Computed values

## barium tungsten arsenide BaWAs3 in C2/m
PBEsol results
softest optical mode frequency at q = 0 (negative if unstable): 58.69 cm⁻¹

## AgInGa4S4Se4 in P-42m, +0.75% shear strain between [110] and [001]
PBEsol results
softest optical mode frequency at q = 0 (negative if unstable): 39.90 cm⁻¹